{"compound": "BaMgSbF", "space_group": "P4/nmm", "method": "HSE06", "remark": "or more", "HSE06 hole effective mass along the heaviest direction [m_0]": 50}